Calculated properties

BaCu₂O₂ (No. 141), O vacancy, growth conditions giving the lowest defect formation energy | r²SCAN with HSE06 band edges (remark: further charges may be stable) | defect formation enthalpy with the Fermi energy at midgap 2.32 eV